When zincite (zinc(II) oxide) (density: 18, kelvin: 300, masses: electron 0.2 hole 2.94) is calculated with the equilibrium of acceptors and holes, the EF − E_VBM (T = 300 K) is 0.44 eV and the percentage of dopant charge neutralized by native defects is 0.0 %.